Task: estimate the r²SCAN result for WRu3Al2 [P4/mmm].
Answer: V/N 13.8 Å^3/atom